chlorinated m-HfO2(-111) (2.3 terminal Cl/nm², 6.9 bridging Cl/nm²), reaction Ru(tmm)(CO)3 → Ru(tmm)(CO)2* + CO (Ru(tmm)(CO)3 = tricarbonyl(trimethylenemethane)ruthenium), 1.31 nm² cell, gas at 10 Pa; transition-state theory on HSE06-D3(BJ)//r2SCAN+rVV10 (remark: r2SCAN+rVV10 missed its lab check on sticking probabilities; includes the strain of a crowded layer); common logarithm of the net per-site reaction rate in s⁻¹ at 150 °C, competition from other reactions ignored: -15.7; common logarithm of the net per-site reaction rate in s⁻¹ at 250 °C, competition from other reactions ignored: -12.5; common logarithm of the net per-site reaction rate in s⁻¹ at 350 °C, competition from other reactions ignored: -10.3; common logarithm of the net per-site reaction rate in s⁻¹ at 450 °C, competition from other reactions ignored: -8.7
non-crystalline SiO2 with 4.1 surface OH groups per square nanometer, reaction O-[C3H9Si]* + Si(OH)(OtBu)3 → O-Si(OtBu)3* + [C3H9Si]OH (Si(OH)(OtBu)3 = tris(tert-butoxy)(hydroxy)silane) at a full inhibitor layer of (dimethylamino)trimethylsilane (bound by SiMe3(NMe2) + H* → SiC3H9* + C2H7N; 2.8 per nm²), 1.45 nm² cell, gas at 10 Pa; transition-state theory on ωB97M-V//r2SCAN+rVV10 (remark: not checked against measurements; from a constrained structure, not a true saddle; one patch of a glass that a learned potential made; the final products' energy is unknown; the slab has a lower form; with estimated vibrations); common logarithm of the net per-site reaction rate in s⁻¹ at 150 °C, competition from other reactions ignored: -33.7; common logarithm of the net per-site reaction rate in s⁻¹ at 250 °C, competition from other reactions ignored: -27.9; common logarithm of the net per-site reaction rate in s⁻¹ at 350 °C, competition from other reactions ignored: -23.9
Si0.5Ge0.5(100) with OH on each dimer's Si and H on its Ge, on alternate sides of the row, reaction Ru(tmm)(CO)3 → Ru(tmm)(CO)2* + CO (Ru(tmm)(CO)3 = tricarbonyl(trimethylenemethane)ruthenium) at a full inhibitor layer of (dimethylamino)trimethylsilane (bound by SiMe3(NMe2) + H* → SiC3H9* + C2H7N; 3.3 per nm²), 1.22 nm² cell, gas at 10 Pa; transition-state theory on optB88-vdW//r2SCAN+rVV10 (remark: not checked against measurements; from a constrained structure, not a true saddle; one random arrangement of the alloy; the final products' energy is unknown; with estimated vibrations); common logarithm of the net per-site reaction rate in s⁻¹ at 150 °C, competition from other reactions ignored: -69.5; common logarithm of the net per-site reaction rate in s⁻¹ at 250 °C, competition from other reactions ignored: -56.5; common logarithm of the net per-site reaction rate in s⁻¹ at 350 °C, competition from other reactions ignored: -47.7
bare TiN(100), reaction Mn(iPr-amd)2 → Mn(iPr-amd)* + iPr-amd* (Mn(iPr-amd)2 = bis(N,N'-diisopropylacetamidinato)manganese), 1.78 nm² cell, gas at 10 Pa; transition-state theory on optB88-vdW//r2SCAN+rVV10 (remark: r2SCAN+rVV10 missed its lab check on sticking probabilities; from a constrained structure, not a true saddle; the product can fall back, so it assumes a further step that takes 1 s; with estimated vibrations); common logarithm of the net per-site reaction rate in s⁻¹ at 150 °C, competition from other reactions ignored: 3.6; common logarithm of the net per-site reaction rate in s⁻¹ at 250 °C, competition from other reactions ignored: 4.1; common logarithm of the net per-site reaction rate in s⁻¹ at 350 °C, competition from other reactions ignored: 4.0; common logarithm of the net per-site reaction rate in s⁻¹ at 450 °C, competition from other reactions ignored: 2.2
AlN(0001), with NH2 on three in four of the top Al atoms and NH3 on the rest, carrying the product of Ru(chd)(CO)3 → Ru(chd)(CO)2* + CO, reaction Ru(chd)(CO)2* + H2 → RuH(CO)2(chd·H)*, 1.00 nm² cell, gas at 10 Pa; transition-state theory on optB88-vdW//r2SCAN+rVV10 (remark: not checked against measurements; the polar slab has an unscreened field; the product can fall back, so it assumes a further step that takes 1 s; the surface rearranged as it relaxed); common logarithm of the net per-site reaction rate in s⁻¹ at 150 °C, competition from other reactions ignored: -4.4; common logarithm of the net per-site reaction rate in s⁻¹ at 250 °C, competition from other reactions ignored: -5.6; common logarithm of the net per-site reaction rate in s⁻¹ at 350 °C, competition from other reactions ignored: -6.5; common logarithm of the net per-site reaction rate in s⁻¹ at 450 °C, competition from other reactions ignored: -7.1
(2×1) oxygen-covered Mo(110) surface (½ ML in threefold sites), reaction Ru(tmm)(CO)3 → C7H5O3Ru* + H* (by C-H scission, on the surface's metal atoms; Ru(tmm)(CO)3 = tricarbonyl(trimethylenemethane)ruthenium), 1.12 nm² cell, gas at 10 Pa; transition-state theory on rev-vdW-DF2//r2SCAN+rVV10 (remark: this method missed its lab check on sticking probabilities; a lower, reacted state exists; assumes that the H is carried off; the saddle may be that of another motion); common logarithm of the net per-site reaction rate in s⁻¹ at 150 °C, competition from other reactions ignored: -3.9; common logarithm of the net per-site reaction rate in s⁻¹ at 250 °C, competition from other reactions ignored: -3.3; common logarithm of the net per-site reaction rate in s⁻¹ at 350 °C, competition from other reactions ignored: -2.9; common logarithm of the net per-site reaction rate in s⁻¹ at 450 °C, competition from other reactions ignored: -2.6
clean Ru(0001) surface, reaction HfCl4 → HfCl3* + Cl* at a full inhibitor layer of butyltrihydroxysilane (bound by Si(nBu)(OH)3 → SiC4H11O3* + ½ H2; 5.1 per nm²), less one molecule per cell,, 1.57 nm² cell, gas at 10 Pa; transition-state theory on rev-vdW-DF2//r2SCAN+rVV10 (remark: not checked against measurements; from a constrained structure, not a true saddle; the rate leaves out the wait in a deeper state, so may be far too fast; the reference layer relaxed to a lower form; the top may be a constrained point on the way into the layer; with estimated vibrations); common logarithm of the net per-site reaction rate in s⁻¹ at 150 °C, competition from other reactions ignored: -8.2; common logarithm of the net per-site reaction rate in s⁻¹ at 250 °C, competition from other reactions ignored: -6.7; common logarithm of the net per-site reaction rate in s⁻¹ at 350 °C, competition from other reactions ignored: -5.7
bare TiSi2(001) in the C54 phase, reaction C5H7O2* + H2 → Hacac + H* at a full inhibitor layer of acetylacetone (enol) (bound by Hacac → C5H7O2* + H*; 2.6 per nm²), 1.57 nm² cell, gas at 10 Pa; transition-state theory on rev-vdW-DF2//r2SCAN+rVV10 (remark: r2SCAN+rVV10 missed its lab check on layers' densities and losses; from a constrained structure, not a true saddle; the slab has a lower form; with estimated vibrations); common logarithm of the net per-site reaction rate in s⁻¹ at 150 °C, competition from other reactions ignored: -20.9; common logarithm of the net per-site reaction rate in s⁻¹ at 250 °C, competition from other reactions ignored: -15.4; common logarithm of the net per-site reaction rate in s⁻¹ at 350 °C, competition from other reactions ignored: -11.8; common logarithm of the net per-site reaction rate in s⁻¹ at 450 °C, competition from other reactions ignored: -9.2
bare Cu(100), reaction [C4H9S]* + Hf(NMe2)4 → NMe2* + [C4H9S]Hf(NMe2)3 (Hf(NMe2)4 = tetrakis(dimethylamido)hafnium) at a full inhibitor layer of butanethiol (bound by BuSH → C4H9S* + ½ H2; 5.9 per nm²), less one molecule per cell,, 1.01 nm² cell, gas at 10 Pa; transition-state theory on r2SCAN+rVV10 (remark: not checked against measurements; a surface atom is drawn up, over an unknown barrier; an inhibitor lifts off the surface, over an unknown barrier; from a constrained structure, not a true saddle; the final products' energy is unknown; the reference layer relaxed to a lower form; with estimated vibrations); common logarithm of the net per-site reaction rate in s⁻¹ at 150 °C, competition from other reactions ignored: -36.8; common logarithm of the net per-site reaction rate in s⁻¹ at 250 °C, competition from other reactions ignored: -30.8; common logarithm of the net per-site reaction rate in s⁻¹ at 350 °C, competition from other reactions ignored: -26.7
β-Si3N4(0001) with 6.0 OH and 6.0 NH per nm², carrying the product of O-H* + Mo(PhEt)2 → O-Mo(PhEt)(PhEt·H)*, reaction Mo(PhEt)(PhEt·H)* + H2 → MoH(PhEt)(PhEt·H)* + H* (with that H on an atom that held the fragment), 1.50 nm² cell, gas at 10 Pa; transition-state theory on rev-vdW-DF2//r2SCAN+rVV10 (remark: not checked against measurements; a by-product's leaving isn't counted; a lower path may exist; a product has no bond to the surface, and might desorb; other bonds change too; the product can fall back, so it assumes a further step that takes 1 s; the reference surface relaxed to a lower form; the slab has a lower form; the surface rearranged as it relaxed); common logarithm of the net per-site reaction rate in s⁻¹ at 150 °C, competition from other reactions ignored: -7.5; common logarithm of the net per-site reaction rate in s⁻¹ at 250 °C, competition from other reactions ignored: -6.6; common logarithm of the net per-site reaction rate in s⁻¹ at 350 °C, competition from other reactions ignored: -7.2; common logarithm of the net per-site reaction rate in s⁻¹ at 450 °C, competition from other reactions ignored: -7.7
bare W(110), reaction [C6H5N]H* + Ta(NMe2)5 → [C6H5N]Ta(NMe2)4* + HNMe2 (Ta(NMe2)5 = pentakis(dimethylamido)tantalum) at a full inhibitor layer of aniline (bound by aniline → C6H6N* + ½ H2; 2.7 per nm²), 1.48 nm² cell, gas at 10 Pa; transition-state theory on r2SCAN+rVV10 (remark: not checked against measurements; with estimated vibrations); common logarithm of the net per-site reaction rate in s⁻¹ at 150 °C, competition from other reactions ignored: -16.2; common logarithm of the net per-site reaction rate in s⁻¹ at 250 °C, competition from other reactions ignored: -14.3; common logarithm of the net per-site reaction rate in s⁻¹ at 350 °C, competition from other reactions ignored: -13.0